When B2 RuTa is calculated with LAK, the density of states within about 0.2 eV of the Fermi energy is 1.470 states/eV per atom and the mean carrier speed at the Fermi energy is 3.375 10⁵ m/s.
When Ni2CuSn in F-43m (at 4.5 GPa) is calculated with DFT (LDA), the density of states within about 0.2 eV of the Fermi energy is 0.514 states/eV per atom and the mean carrier speed at the Fermi energy is 6.527 10⁵ m/s.
We ran r²SCAN+rVV10 on gold dioxide (AuO₂) in Cmcm (+3% (001) biaxial strain) and found that its density of states within about 0.2 eV of the Fermi energy is 0.732 states/eV per atom.
We ran DFT-r2SCAN on rutile CrO2 in P42/mnm and found that its density of states within about 0.2 eV of the Fermi energy is 0.169 states/eV per atom, its spin polarisation near the Fermi level is 100 % and its maximum local spin moment is 2.266 Bohr magnetons.
When CoPd3Ge2Si2 in Pm (at 6 GPa) is calculated with DFT-PBEsol, the density of states within about 0.2 eV of the Fermi energy is 0.284 states/eV per atom.
When Ga₂AlInAsBi₃ in Cm (+2% [010] uniaxial strain, lateral dimensions fixed) is calculated with DFT-PBE (remark: doubtful), the density of states within about 0.2 eV of the Fermi energy is 0.070 states/eV per atom.
We ran DFT-PBEsol on RuCoNiSi₆ in P3m1 ([112̄0]–[0001] shear strain: +0.75%) and found that its density of states within about 0.2 eV of the Fermi energy is 0.351 states/eV per atom, its strain energy E_s is 0.117 meV per atom and its τ is 0.394 GPa.
We ran rev-vdW-DF2 on TiZrS4 in P-6m2 (on the lattice of TiMoS4) (remark: doubtful) and found that its density of states within about 0.2 eV of the Fermi energy is 0.189 states/eV per atom.